1. diffusion of the pair of substitutional As and a vacancy on Si sites along the Σ9 (221)[1-10] symmetric tilt grain boundary in diamond-cubic Si, charge 0: GGA-PBEsol (remark: not checked against measurements) segregation energy relative to the same defect in bulk Si (negative = favorable) -0.60 eV